* W(NtBu)2(NMe2)2 adsorbed on Si(111), with one H on each top Si atom, molecularly adsorbed at 0.65 per nm²: r2SCAN+rVV10 (remark: not checked against measurements) adsorption energy (negative if bound) -0.57 eV
* [As(OH)2(H2O)]⁺(aq), three-coordinate pyramidal, singlet: ωB97M-V/SMD//B3LYP-D4 with no outer waters intrinsic atomic orbital charge on As 1.50 e, mean intrinsic atomic orbital charge per hydroxide ligand -0.38 e, intrinsic atomic orbital charge on the water ligand 0.27 e, intrinsic atomic orbital charge on the most positive H 0.458 e
* InGaZnO4 (space group P2/m), Al on Ga's site next to a vacancy of Zn, Ga and Zn ordered in rows, charge -1, spin 1/2, about C1 symmetry, nucleus: O with 3 In at 2.09 to 2.10 Å, 3.07 Å from the atom with the most spin: r2SCAN on HSE06 geometries (remark: this charge is never the stable one; in a test radical the isotropic part was over 25% off the all-electron value) isotropic ¹⁷O hyperfine coupling a -15.7 MHz, axial ¹⁷O hyperfine coupling b (A∥ = a + 2b) -12.2 MHz
* corundum (alumina), Au at an interstitial site, spin magnetic moments of 0 and 1 μB in charge states +5 and +4, respectively: DD-r2SCAN (remark: the same atoms are lower as another defect; one charge is never the lowest (negative U); an unsure charge correction; such values missed their lab check) emission width at 0 K (electron capture at charge +5) 0.86 eV
* clean Cu(111), reaction Ta(NMe2)5 → C10H29N5Ta* + H* (by C-H scission; Ta(NMe2)5 = pentakis(dimethylamido)tantalum) at a full inhibitor layer of butanethiol (bound by BuSH → C4H9S* + ½ H2; 6.1 per nm²), less one molecule per cell,, 1.48 nm² periodic slab, gas held at 10 Pa: transition-state theory on r2SCAN+rVV10 (remark: not checked against measurements; a surface atom is drawn up, over an unknown barrier; from a constrained structure, not a true saddle; the final products' energy is unknown; with estimated vibrations) log10 of the net rate per site in s⁻¹, ignoring competing reactions (150 °C) -37.8, log10 of the net rate per site in s⁻¹, ignoring competing reactions (250 °C) -30.9, log10 of the net rate per site in s⁻¹, ignoring competing reactions (350 °C) -26.2
* baddeleyite (zirconia), H–F defect pair (H_i–F_i), charge +1, C1 symmetry, local vibrational mode: the 2nd highest of 2, a bend or wag of H across its bond to O: r²SCAN isotope shift of the harmonic wavenumber (¹⁸O in place of ¹⁶O at an O 0.97 Å from the defect's H) -4.4 cm-1
* 4H-SiC (P63mc) with a substitutional Ge concentration of 1.3×10²¹/cm³ (2.78% of C lattice sites), neutral dopants periodically arranged on quasi-cubic sites (4 Si neighbors, symmetry 3m), undoped lattice constants from r2SCAN, SOC omitted: HSE06 on r2SCAN geometries (remark: not checked against measurements; another form is close in energy, and other methods may prefer it) band velocity relative to the undoped band's (corrected for the array's band folding, conduction band, at the level that one electron per dopant would reach) 0.99, spectral weight kept by the unfolded band (conduction band, at the level that one electron per dopant would reach) 93 %, share of the band on Ge (conduction band, at the level that one electron per dopant would reach) 1.9 %, share of the band on the replaced atom before doping (conduction band, at the level that one electron per dopant would reach) 1.0 %
* amorphous HfO2 with 6.7 OH per nm², hexafluoroacetylacetone (enol) adsorbed, 1.19 nm² cell: transition-state theory on rev-vdW-DF2//r2SCAN+rVV10 (remark: not checked against measurements; one patch of a glass that a learned potential made) Arrhenius activation energy of molecular desorption (250 °C) 0.78 eV, log10 of the rate constant of molecular desorption in s⁻¹ (150 °C) 8.8, log10 of the rate constant of molecular desorption in s⁻¹ (250 °C) 10.6, log10 of the rate constant of molecular desorption in s⁻¹ (350 °C) 11.7, log10 of the rate constant of molecular desorption in s⁻¹ (450 °C) 12.6
* gas-phase dissociative electron attachment e⁻ + Rh(EtCp)(CO) → Rh(CO)⁻ + EtCp: r2SCAN-D4//ωB97X-D3(BJ) (remark: not checked against measurements; a ground state's spin is unsure) thermochemical threshold energy at 0 K 1.65 eV
* interstitial O2 in a-In2O3, at the edge of a void, where it stays an S = 1 O2 molecule at net charge 0, neither O attached to a metal atom: DD-PBE0 (remark: a learned potential made the glass; not checked against measurements, and a related check on crystals missed; one site in one model) transition level below conduction band (0/-2) 0.79 eV, transition level below conduction band (0/-1) 1.01 eV, transition level below conduction band (-1/-2) 0.57 eV
* clean Ru(0001), band of the C-H stretch of CH3 bonded to three Ru (one mode per cell) at the reacting site before the step Me* + H* → CH4 (earlier: CH4 dissociates at a bond to H), A_cell = 1.0 nm²: rev-vdW-DF2 mean length of the stretching bonds 1.115 Å
* strontium- and hafnium-codoped wurtzite GaN, with 25% and 25% of cation sites occupied, respectively, zero stress, one Ga24Sr12Hf12N48 special quasirandom structure (SQS), single-domain: r²SCAN (remark: the same calculation in r2SCAN+rVV10 missed its lab check) piezoelectric constant d33,f of a clamped film (along c) 9.39 pm/V
* cubic Ir7Mg4As6 (space group Im-3m), DFT-r2SCAN optimised crystal structure: LAK ballistic conductance per area (across the (001) plane) 0.263 ×10¹⁵ S/m², ballistic conductance per area (across the (110) plane) 0.286 ×10¹⁵ S/m², ballistic conductance per area (across the (111) plane) 0.301 ×10¹⁵ S/m²
* cubic gold (space group Fm-3m), bound vacancy–hydrogen pair, equilibrated vacancies, P_H2 = 1 bar, provided no compound phase forms: RPBE on rescaled r2SCAN geometries (remark: not checked against measurements) log10 of the solubility in H atoms per host atom (100 °C) -15.5, log10 of the solubility in H atoms per host atom (400 °C) -9.7, log10 of the solubility in H atoms per host atom (800 °C) -6.9
* amorphous indium gallium zinc oxide with an atomic ratio of In:Ga:Zn = 1:3:2, Ga atom (neighbours O at 1.80, 1.81 and 1.81 Å; H at 1.72 Å; nearest metal Zn at 2.97 Å; 1.72 Å from the defect) at an O vacancy holding one H (charge -1; as H on metal; the missing O was bonded to 2 In, 1 Ga and 1 Zn; nearest metals Ga at 1.8 Å, In at 1.9 Å, Zn at 2.6 Å, In at 3.0 Å and Ga at 3.6 Å): HSE06 on r2SCAN geometries (remark: such values missed their lab check; a learned potential made the glass; it may ionize in a larger cell; metals trap two of the electrons, and in HSE06 such forms are almost never as stable as charge +1) quadrupole coupling C_Q of ⁷¹Ga 27.6 MHz, field-gradient asymmetry η 0.33
* 4H-silicon carbide, Ag incorporated on the Si sublattice, h configuration on the Si sublattice, M(q = +1) = 2 μ_B, M(q = 0) = 3 μ_B: DD-r2SCAN (remark: such barriers missed their lab check, and real ones can be far lower) classical capture barrier from the configuration-coordinate curves (hole capture at charge 0) 0.06 eV, Marcus capture barrier (hole capture at charge 0) 0.05 eV
* the gas-phase reaction InMe2(OMe) → InHMe2 + HCHO: transition-state theory on r2SCAN-D4//PBE0-D3(BJ) (remark: not checked against measurements; the saddle lies below the separated products) log10 of the high-pressure rate constant in s⁻¹ (200 °C) -0.1, log10 of the high-pressure rate constant in s⁻¹ (300 °C) 2.2, log10 of the high-pressure rate constant in s⁻¹ (400 °C) 3.8
* Ta6 cluster adsorbed on monolayer WS2: r2SCAN+rVV10 (remark: this method missed its lab check; reactions weren't searched for, so a lower one may exist) energy of a form that breaks surface bonds, relative to the lowest intact form -1.40 eV
* F solute at the Σ3 (111)[1-10] STGB in fcc Rh, Γ = 1/0.75 atoms/nm²: RPBE (remark: the same calculation in r2SCAN missed its lab check) segregation energy from a substitutional site in bulk Rh (negative if bound) (most stable site) -0.16 eV
* stack with 2 ML of (110) BCC Ta between bottom and top (110) BCC W, listed bottom to top, strain ≤ 2.7%, close-packed rows parallel: PBEsol with spin–orbit coupling + Landauer transport (remark: the same calculation in r2SCAN missed its lab check on sharp joins of pure metals; an idealized interface) specific resistance 1.35 fΩ m², mean electron reflection probability 48.8 %, Landauer conductance per area 0.3611 ×10¹⁵ S/m²
* the gas-phase reaction TiEt(NMe2)3 → TiEt(NMe2)2 + NMe2: a collision-limit estimate on r2SCAN-D4//PBE0-D3(BJ) (remark: not checked against measurements) log10 of an upper bound on the high-pressure rate constant in s⁻¹ (200 °C) -16.4, log10 of an upper bound on the high-pressure rate constant in s⁻¹ (300 °C) -10.0, log10 of an upper bound on the high-pressure rate constant in s⁻¹ (400 °C) -5.6
* threefold-coordinated Si atom with one dangling bond and three O neighbours, near the interface between SiO2 and Si0.75Ge0.25(001) strained to the Si lattice, 3.6 Å into the amorphous SiO2 from interface 2, total charge 0, reaction: Si-F + H2O → Si-OH + HF: HSE06 (remark: one path at one site in one model; the products have a lower arrangement; not checked against measurements) reverse barrier 0.63 eV, reaction energy (final less initial state) 0.67 eV
* clean Mo(110), bis(diethylamino)silane adsorbed on a full inhibitor layer of (dimethylamino)trimethylsilane (bound by SiMe3(NMe2) → SiC5H14N* + ½ H2; 2.0 per nm²), 1.54 nm² periodic slab, gas held at 10 Pa: transition-state theory on optB88-vdW//r2SCAN+rVV10 (remark: not checked against measurements; with estimated vibrations) log10 of the equilibrium fractional coverage by the intact molecule, ignoring reactions (250 °C) -8.2
* amorphous indium gallium zinc oxide with an atomic ratio of In:Ga:Zn = 5:1:3, O atom (of a hydroxyl; neighbours In at 2.13 Å (which has 6 O), In at 2.15 Å (4 O), In at 2.31 Å (5 O); H at 0.992 Å; 0.99 Å from the defect) at interstitial H (charge -1; as a hydroxyl; nearest metals Ga at 2.4 Å, In at 2.4 Å, In at 2.7 Å, Ga at 2.9 Å and In at 2.9 Å): r²SCAN (remark: such values missed their lab check; a learned potential made the glass; the structure isn't a minimum in HSE06; metals trap two of the electrons, and in HSE06 such forms are almost never as stable as charge +1; includes a lasting rearrangement of the glass) quadrupole coupling C_Q of ¹⁷O -4.42 MHz, field-gradient asymmetry η 0.72
* SiCl4 on Si-terminated tetragonal MoSi2(112) with 12.1 preadsorbed O atoms per nm², lateral cell area: 1.24 nm²: rev-vdW-DF2 (remark: the surface itself rearranges; the layer has a lower arrangement that the search missed; may include a further rebuilding of the surface) net Bader charge on the adsorbate 0.02 e, work function change on adsorption -0.31 eV, highest harmonic wavenumber of the adsorbate 605 cm-1
* the gas-phase reaction Al(CH3CH(CH2)CH3)2(hfac) → Al(CH3CH(CH2)CH3)(hfac)(CH3) + CH3CHCH2, hfac: hexafluoroacetylacetonate: r2SCAN+rVV10//PBE0-D3(BJ) (remark: the same calculation in ωB97M-V missed its lab check on main-group barriers) activation enthalpy at 298 K (one step) 203.5 kJ/mol
* cubic boron arsenide (space group F-43m), N at an interstitial site, defect charge -1, carrier-phonon scattering not included: HSE06 (partly with r2SCAN force constants) + T-matrix and Boltzmann transport (remark: the same calculation in r2SCAN missed its lab check on dopants that give free carriers; from a small supercell, whose images affect the defect strongly; rough, as an atom is too loosely held to be harmonic; rough, as it relaxed to another structure than r2SCAN's; that move may be an artifact of one k-point; rough, as its distortion may be an artifact of one k-point) lattice thermal conductivity at 300 K (1e17 defects/cm³) 1600 W/(m K), lattice thermal conductivity at 300 K (1e18 defects/cm³) 1420 W/(m K), lattice thermal conductivity at 300 K (1e19 defects/cm³) 739 W/(m K), lattice thermal conductivity at 300 K (1e20 defects/cm³) 207 W/(m K), lattice thermal conductivity at 300 K (1e21 defects/cm³) 74.6 W/(m K)
* the reactant complex of the gas-phase oxidative addition Ir(acac)(CO) + N2H4 → Ir(acac)(NH2)2(CO), singlet; acac: acetylacetonate: ωB97X-D3(BJ) entropy at 298 K and 1 bar relative to the separated reactants -168.1 J/(mol K), total Hirshfeld charge on the first reactant's atoms -0.29 e
* Nb-doped polar orthorhombic (Pca2_1) ZrO2 with Nb on 12.5% of the cation sites and compensating vacancies on 3.12% of the cation sites, no applied stress, one quasirandom Zr27Nb4O64 supercell, single-domain homogeneous reversal, Pbcm-mediated, O crossing from one side of the cation planes to the other: HSE06 on r2SCAN+rVV10 geometries computed band gap (at the transition state) 4.53 eV
* perovskite SrTiO3 with 1 Ti substituting for Sr and 1 Sr vacancy per 4 formula units, stress-free, lowest-energy arrangement identified: PBEsol (remark: not checked against measurements) energy relative to 0.5 perovskite SrTiO3 + 0.75 rutile TiO2 337.5 meV per formula unit
* α-cristobalite SiO2(101) with 4.9 single silanols per nm², etch step (*O)3SnF + H2O(g) → (*O)2SnF(OH)···*OH (H2O adding across the Sn-O back bond; Sn in place of the reacting Si atom), 1.63 nm² cell: HSE06-D3(BJ)//r2SCAN+rVV10 (remark: not checked against measurements) adsorption energy before reaction (negative if bound) -0.87 eV, reaction energy (from the separated reactants to the product) -0.56 eV, reaction energy (from the separated reactants to the product, at the best site found) -0.62 eV
* trigonal Al3Pd2 (space group P-3m1), D513 structure, in tension along [0001], other stresses relaxed: RPBE true tensile stress (at 15% tensile strain) 13.1 GPa, true tensile stress (at 16.1% tensile strain) 13.2 GPa, true tensile stress (at 17.5% tensile strain) 13.1 GPa, true tensile stress (at 20% tensile strain) 12.5 GPa